Calculated properties

| crystal | system | theory | remark | mean nearest-neighbour distance of germanium [angstrom] | shortest bond length around Ge [angstrom] | maximum nearest-neighbour distance of Ge [angstrom] | displacement Δr of Ge relative to the host lattice site [angstrom] | mean NN distance d$_{NN}$ of the replaced atom (undoped host) [angstrom] |
|---|---|---|---|---|---|---|---|---|
| Zn2SnO4 (P4122) with Ge on 25% of the Sn sites (3.1×10²¹ cm⁻³) | periodic array of neutral dopants, at the undoped r2SCAN lattice, site symmetry 2 | r2SCAN | not checked against measurements | 1.945 | 1.892 | 2.000 | 0.03 | 2.076 |